First-principles data

Crystal & System & Method & Remark & Result \\
\hline
non-crystalline In-Zn oxide of metal composition In:Zn = 5:1 & In atom (bonded to 5 O at 2.09 to 2.28 Å), non-defective cell, melt-quench realization 3 & r2SCAN with semicore states & such values missed their lab check, which had only other elements; a learned potential made the glass & quadrupole coupling C_Q of ¹¹⁵In 357 MHz \\
non-crystalline In–Ga–Zn oxide with [In]:[Ga]:[Zn] = 3:2:1 & In atom (bonded to 6 O at 2.15 to 2.32 Å), non-defective cell, melt-quench realization 3 & LAK on r2SCAN geometries & such values missed their lab check, which had only other elements; a learned potential made the glass & quadrupole coupling C_Q of ¹¹⁵In 114 MHz \\
amorphous In2O3 & In atom (bonded to 5 O; 3.62 Å from the defect) at interstitial H (charge +1; as a hydroxyl; nearest metals In at 2.5 Å, In at 2.6 Å, In at 2.6 Å, In at 3.0 Å and In at 3.4 Å) & r²SCAN & such values missed their lab check, which had only other elements; a learned potential made the glass & quadrupole coupling C_Q of ¹¹⁵In 247 MHz; field-gradient asymmetry η 0.68 \\
non-crystalline In-Zn oxide of metal composition In:Zn = 2:1 & In atom (bonded to 5 O at 2.02 to 2.22 Å), non-defective cell, melt-quench realization 4 & LAK on r2SCAN geometries & such values missed their lab check, which had only other elements; a learned potential made the glass & quadrupole coupling C_Q of ¹¹⁵In -212 MHz \\
amorphous In-Ga-Zn oxide (In:Ga:Zn = 10:1:1) & In atom (bonded to 5 O at 2.09 to 2.18 Å), defect-free, quenched sample 5 & r2SCAN with semicore states & such values missed their lab check, which had only other elements; a learned potential made the glass & quadrupole coupling C_Q of ¹¹⁵In 170 MHz \\
non-crystalline In-Ga oxide of metal composition In:Ga = 1:2 & In atom (bonded to 5 O at 2.02 to 2.28 Å), non-defective cell, melt-quench realization 6 & r2SCAN with semicore states & such values missed their lab check, which had only other elements; a learned potential made the glass & quadrupole coupling C_Q of ¹¹⁵In 371 MHz \\
non-crystalline In–Ga–Zn oxide with [In]:[Ga]:[Zn] = 4:1:1 & In atom (bonded to 5 O; 3.15 Å from the defect) at an O vacancy holding one H (charge -1; as H on metal; the missing O was bonded to 4 In; nearest metals In at 1.8 Å, In at 2.1 Å, In at 2.5 Å, In at 2.5 Å and Ga at 3.4 Å) & HSE06 on r2SCAN geometries & such values missed their lab check, which had only other elements; a learned potential made the glass; it may ionize in a larger cell; metals trap two of the electrons, and in HSE06 such forms are almost never as stable as charge +1 & quadrupole coupling C_Q of ¹¹⁵In 281 MHz \\
amorphous In-Ga-Zn oxide (In:Ga:Zn = 3:1:1) & In atom (bonded to 5 O; 3.57 Å from the defect) at an O vacancy holding two H (charge 0; as two H on metals; the missing O was bonded to 1 In and 2 Ga; nearest metals Ga at 2.0 Å, Ga at 2.2 Å, In at 2.7 Å, In at 3.4 Å and In at 3.6 Å) & r²SCAN & such values missed their lab check, which had only other elements; a learned potential made the glass & quadrupole coupling C_Q of ¹¹⁵In 87 MHz; field-gradient asymmetry η 0.82 \\
non-crystalline In-Ga oxide of metal composition In:Ga = 2:1 & In atom (bonded to 6 O at 2.13 to 2.34 Å), non-defective cell, melt-quench realization 5 & r2SCAN with semicore states & such values missed their lab check, which had only other elements; a learned potential made the glass & quadrupole coupling C_Q of ¹¹⁵In 148 MHz \\
non-crystalline In-Zn oxide of metal composition In:Zn = 1:2 & In atom (bonded to 6 O; 3.61 Å from the defect) at an O vacancy holding one H (charge -1; as H on metal; the missing O was bonded to 4 Zn; nearest metals Zn at 1.7 Å, Zn at 1.7 Å, Zn at 1.9 Å, Zn at 2.3 Å and Zn at 3.2 Å) & r²SCAN & such values missed their lab check, which had only other elements; a learned potential made the glass; it may ionize in a larger cell; metals trap two of the electrons, and in HSE06 such forms are almost never as stable as charge +1 & quadrupole coupling C_Q of ¹¹⁵In -148 MHz; field-gradient asymmetry η 0.63 \\
amorphous In-Zn oxide (In:Zn = 1:3) & In atom (with a share of the trapped electrons; neighbours O at 2.13, 2.16 and 2.18 Å; nearest metal Zn at 2.53 Å; 2.2 Å from the defect) at an O vacancy holding one H (charge -1; as H on metal; the missing O was bonded to 2 In and 2 Zn; nearest metals Zn at 2.1 Å, In at 2.2 Å, In at 2.3 Å, Zn at 2.8 Å and Zn at 3.0 Å) & HSE06 on r2SCAN geometries & such values missed their lab check, which had only other elements; a learned potential made the glass; it may ionize in a larger cell; metals trap two of the electrons, and in HSE06 such forms are almost never as stable as charge +1 & quadrupole coupling C_Q of ¹¹⁵In -422 MHz; field-gradient asymmetry η 0.41 \\
amorphous In-Ga oxide (In:Ga = 3:1) & In atom (bonded to 5 O; to 6 O without the defect; 2.58 Å from the defect) at an O vacancy holding one H (charge +1; as H on metal; the missing O was bonded to 3 In and 1 Ga; nearest metals In at 2.0 Å, In at 2.4 Å, Ga at 2.5 Å, In at 2.6 Å and In at 2.8 Å) & LAK on r2SCAN geometries & such values missed their lab check, which had only other elements; a learned potential made the glass; includes a lasting rearrangement of the glass; the sign means little, as η is near 1 & quadrupole coupling C_Q of ¹¹⁵In -254 MHz \\
non-crystalline In-Zn oxide of metal composition In:Zn = 1:1 & In atom (bonded to 5 O; 3.62 Å from the defect) at interstitial H (charge -1; as a hydroxyl; nearest metals Zn at 2.3 Å, Zn at 2.5 Å, In at 2.8 Å, Zn at 3.3 Å and In at 3.3 Å) & LAK on r2SCAN geometries & such values missed their lab check, which had only other elements; a learned potential made the glass; it may ionize in a larger cell; metals trap two of the electrons, and in HSE06 such forms are almost never as stable as charge +1 & quadrupole coupling C_Q of ¹¹⁵In -364 MHz \\
InGaZnO4 (amorphous, quench rate = 3 K/ps) & In atom (with a share of the trapped electrons; neighbours O at 2.20, 2.27, 2.28, 2.29 and 2.41 Å; nearest metal Ga at 2.86 Å; 1.78 Å from the defect) at an O vacancy with one H 2.3 Å away (charge -1; as H on metal; the missing O was bonded to 2 In and 1 Ga; the metals nearest to the vacant site are Ga at 1.4 Å, In at 1.8 Å, In at 2.2 Å, Ga at 3.3 Å and Zn at 3.5 Å) & LAK on r2SCAN geometries & such values missed their lab check, which had only other elements; a learned potential made the glass; metals trap two of the electrons, and in HSE06 such forms are almost never as stable as charge +1 & quadrupole coupling C_Q of ¹¹⁵In -224 MHz; field-gradient asymmetry η 0.79 \\
amorphous In-Ga oxide (In:Ga = 1:1) & In atom (bonded to 5 O; to 6 O without the defect; 3.68 Å from the defect) at an O vacancy with one H 3.7 Å away (charge -1; as H on metal; the missing O was bonded to 1 In and 2 Ga; the metals nearest to the vacant site are In at 1.5 Å, In at 2.0 Å, In at 2.4 Å, In at 3.3 Å and Ga at 3.3 Å) & r²SCAN & such values missed their lab check, which had only other elements; a learned potential made the glass; it may ionize in a larger cell; metals trap two of the electrons, and in HSE06 such forms are almost never as stable as charge +1 & quadrupole coupling C_Q of ¹¹⁵In 274 MHz; field-gradient asymmetry η 0.65 \\
non-crystalline In–Ga–Zn oxide with [In]:[Ga]:[Zn] = 5:1:3 & In atom (bonded to 6 O at 2.11 to 2.34 Å), non-defective cell, melt-quench realization 5 & LAK on r2SCAN geometries & such values missed their lab check, which had only other elements; a learned potential made the glass & quadrupole coupling C_Q of ¹¹⁵In -113 MHz \\
non-crystalline In–Ga–Zn oxide with [In]:[Ga]:[Zn] = 2:1:3 & In atom (bonded to 5 O; 2.86 Å from the defect) at interstitial H (charge -1; as H on metal; nearest metals Ga at 1.6 Å, In at 2.1 Å, In at 2.9 Å, Zn at 3.4 Å and Ga at 3.7 Å) & HSE06 on r2SCAN geometries & such values missed their lab check, which had only other elements; a learned potential made the glass; usually not the lowest form at this charge; includes a lasting rearrangement of the glass; the sign means little, as η is near 1 & quadrupole coupling C_Q of ¹¹⁵In -265 MHz \\
non-crystalline In–Ga–Zn oxide with [In]:[Ga]:[Zn] = 2:3:1 & In atom (neighbours O at 2.11, 2.12, 2.17, 2.27 and 2.30 Å; H at 1.98 Å; nearest metal In at 3.18 Å; 1.97 Å from the defect) at an O vacancy holding one H (charge +1; as H on metal; the missing O was bonded to 3 In; nearest metals In at 2.0 Å, In at 2.1 Å, In at 2.4 Å, Ga at 3.1 Å and Zn at 3.3 Å) & r²SCAN & such values missed their lab check, which had only other elements; a learned potential made the glass & quadrupole coupling C_Q of ¹¹⁵In -208 MHz; field-gradient asymmetry η 0.68 \\